Simulation summary

ScHfZr6 (space group Amm2), neutral Sc_{Zr} (site 2 of 4), 32-atom simulation cell, with respect to the elemental phases; SOGGA (remark: doubtful: it includes the strain energy of another functional's geometry); ΔEf -0.1 eV
Zr8N2O3 (space group C2/m), (110) surface, 11.0 Å film; HSE03 (remark: doubtful: it includes the strain energy of another functional's geometry); surface formation energy 2.1 J/m2
BeZnTe2 (space group P3m1), (11-20) facet, 4.1 Å slab; DFT-HSE06; calculated VBM–CBM gap 3.7 eV
InSbSe (space group Pm), 2D sheet, layer count 2; PET-OMAD-S+D3(BJ) (machine-learned potential); cleaving energy 0.5 J/m2
Y2Rh2Zn (space group C2/c); DFT-PBEsol (remark: without LO-TO splitting); highest-frequency Γ mode without LO–TO splitting 237 cm-1
Mg3RhPd2Ga3 (space group P-62m), neutral Rh_{Ga}, supercell of 27 atoms; DFT-r2SCAN; average outward displacement of the defect's nearest neighbors 0.008 Å; max. displacement of host atoms 0.329 Å
PtPd4Se8 (space group R-3m); DFT-PBEsol; elastic constant C33 63.91 GPa; elastic constant C44 13.62 GPa; ν (Hill average) 0.343
Hf3TaRh2 (space group P4/mmm); PET-MAD-S 1.6 (machine-learned potential); elastic constant C44 63.30 GPa; ν (Hill average) 0.370